hcp Ru (21-31) twin boundary, Sn segregant, substituting for Ru 1.6 Å from the boundary plane, one solute atom per 0.93 nm² by DFT-r2SCAN (remark: this method missed its lab check) → segregation energy ΔE_seg from a bulk Ru substitutional site (negative if bound) -0.78 eV
an As dangling bond (backed by two Ga and one As) near the interface of Al2O3 on As-terminated GaAs(001), 1.6 Å into the GaAs from interface 2, the lower As-terminated (001) face of GaAs against Al2O3, total charge 0, reaction: As-H → H in one of that atom's back bonds by RPBE (remark: one path at one site in one model; the bonds that change differ from those named; not checked against measurements) → ETS − EFS 0.99 eV
SiC in P63mc, Fe on Si's site at the C core of the basal 90° Shockley partial, 4H polytype, Burgers vector 1/3⟨1-100⟩, line along ⟨11-20⟩, glide plane (0001), core structure: glide set, with the double-period reconstruction, one defect per 12.3 Å of line by DFT-r2SCAN → nearest-neighbour distance of Fe in the bulk, charge state -1 2.00 Å, Löwdin charge of Fe in the bulk, charge state -1 1.37 e, m_Hirshfeld(Fe) in the bulk, q = -1 3.66 μ_B
amorphous In-Ga-Zn oxide (In:Ga:Zn = 5:1:6), In atom (bonded to 5 O at 2.05 to 2.35 Å), defect-free, quenched sample 5 by LAK on r2SCAN geometries (remark: such values missed their lab check, which had only other elements; a learned potential made the glass) → C_Q(¹¹⁵In) -225 MHz
monoclinic hafnium oxide in P21/c, W–Lu defect pair (W(Hf)–Lu(Hf)), charge -1, spin 1, about C1 symmetry, nucleus: Hf with 7 O at 2.05 to 2.25 Å, 3.41 Å from the atom with the most spin by DFT-HSE06 (remark: hardly checked against measurements for such a metal; the isotropic part lacks core polarization) → ¹⁷⁷Hf Fermi contact hyperfine interaction 7.82 MHz, axial part (A∥ − A_iso)/2 of the ¹⁷⁷Hf hyperfine tensor -0.24 MHz
saturated AlN(10-10) with one Al–OH bond per topmost Al and one N–H bond per topmost N, band of the O-H stretch of weakly hydrogen-bonded OH bonded to Al (4 modes per cell) at the reacting site before the step O-H* + HfCl4 → O-HfCl3* + HCl, 0.9 nm² cell by HSE06-D3(BJ) → mean bond distance of the stretching bonds 0.961 Å
the gas-phase protolysis TaH2I3 + H2 → TaH3I2 + HI by transition-state theory with Eckart tunneling on PBE0-D3(BJ)//ωB97X-D3(BJ) (remark: the same calculation in ωB97M-V missed its lab check on rates) → decadic logarithm of the reaction rate constant in cm³ per molecule per second at 100 °C in the high-pressure limit -30.4, decadic logarithm of the reaction rate constant in cm³ per molecule per second at 200 °C in the high-pressure limit -26.4, decadic logarithm of the reaction rate constant in cm³ per molecule per second at 300 °C in the high-pressure limit -23.7, decadic logarithm of the reaction rate constant in cm³ per molecule per second at 400 °C in the high-pressure limit -21.9
gas-phase protonolysis SnCl2 + CH3C(O)OH → Sn(CH3C(O)O)Cl + HCl by ωB97M-V//ωB97X-D3(BJ) → Eckart tunneling correction factor for the highest transition state at 100 °C 1, Eckart tunneling correction factor for the highest transition state at 200 °C 1, Eckart tunneling correction factor for the highest transition state at 300 °C 1, Eckart tunneling correction factor for the highest transition state at 400 °C 1